Simulation summary

[hybrid DFT (HSE06)] CHf2Mg (space group No. 160), (11-20) slab, 9.8 Å film (remark: doubtful: it includes the strain energy of another functional's geometry): surface energy σ = 2.08 J/m²
[SevenNet-l3i5 (machine-learned potential)] C8Si4Ta3Zr (space group No. 1): ΔH_f = -0.13 eV atom⁻¹
[HISS] BaAg3Sb2 (space group C2/m), (110) surface, 13.2 Å film (remark: doubtful: it includes the strain energy of another functional's geometry): surface energy σ = 0.56 J/m²
[HISS] Cu3Ga2Sc (space group No. 194), (10-10) slab, 10.7 Å film (remark: doubtful): work function φ = 4.61 eV
[hybrid DFT (HSE06)] Sc6Zr2O (space group C2/m): DOS within ~0.2 eV of E_F = 1.028 states/eV per atom
[DFT (r2SCAN)] BaIn5Ir2 (space group No. 71), (100) slab, 10.9 Å film: work function φ = 3.84 eV
[BEEF-vdW] MnO4Ti (space group No. 13) (remark: not the ground state): maximum spin magnetic moment on a single atom = 2.686 μ_B
[r2SCAN+rVV10] Ag2NiGaF8 (space group Cmmm) (remark: doubtful: it includes the strain energy of another functional's geometry): ΔH_f = -2.04 eV atom⁻¹
[DFT (r2SCAN)] AuLa (space group No. 62), (001) slab, 8.9 Å film: work function φ = 2.75 eV
[DFT (r2SCAN)] AlGeMn4 (space group No. 26): a-axis lattice constant = 3.933 Å, lattice parameter b = 7.946 Å, c-axis length = 5.339 Å
[DFT (PBEsol)] AlY2Zn (space group No. 123): Debye temperature from elastic constants = 335.7 K
[DFT (r2SCAN)] In3N2P (space group No. 44), (100) slab, 7.4 Å film: E_vac − E_CBM = 4.39 eV
[DFT (r2SCAN)] Ge2IrNiSi2 (space group No. 166), Bi_Ge defect, 1 in 8: DOS within ~0.4 eV of E_F = 0.279 states/eV per atom
[PET-OMat-S (machine-learned potential)] FeNiTi4 (space group No. 123): compression modulus = 140 GPa
[DFT (r2SCAN)] MoNiTi4 (space group No. 123), neutral Mo_Ti defect (next to 4 Mo, 1 Ni and 9 Ti), 24-atom cell: mean outward relaxation of the nearest neighbours around the defect = -0.018 Å, max. displacement of host atoms = 0.048 Å
[HSEsol] NZnZr3 (space group No. 63), (110) slab, 12.7 Å film (remark: doubtful: it includes the strain energy of another functional's geometry): surface energy σ = 2.33 J/m²